Computed values

compound & system & functional & remark & C 1s BE (vs. E_vac of the adsorbate-free surface, one-point calibration to experiment) [eV] \\
\hline
am-SiO2 with a surface F concentration of 4.1 at./nm² & C atom (bonded to 3 H and N; C-N 1.49 Å) of intact adsorbed Hf(NEtMe)4, coverage = 0.69/nm2 & PBEsol ΔSCF on r2SCAN+rVV10 geometries & its lab check passed, but had no case like this; one small patch, and a learned potential made the glass; the surface is metastable, as it has a lower form & 291.45 \\